Computed values

DFT (LDA) predicts that perovskite SrZrO3 with 1 In for Zr and 1 Ta for Zr in 8 formula units (lowest arrangement found, stress-free, space group P-1, pseudocubic axes a ≤ b ≤ c, single domain at 0 K and fixed strain) (remark: the same calculation in r2SCAN+rVV10 missed its lab check) has a smallest principal static dielectric constant ε<sub>s</sub>,min of 28.9, an intermediate principal component of the diagonalized static dielectric tensor of 32.9 and a maximum static dielectric eigenvalue ε<sub>max</sub> of 35.9.
DFT (LDA) gives Pb-alloyed BaTiO<sub>3</sub> perovskite with 1 Pb on the Ba sublattice per 8 formula units (fully relaxed, space group R3m, pseudocubic a ≤ b ≤ c, single-domain response at constant strain, 0 K) (remark: the same calculation in r2SCAN+rVV10 missed its lab check; the cell is polar, so this may be a frozen ferroelectric's response) a smallest principal static dielectric constant ε<sub>s</sub>,min of 57.0, an intermediate principal component of the diagonalized static dielectric tensor of 138 and a maximum static dielectric eigenvalue ε<sub>max</sub> of 138.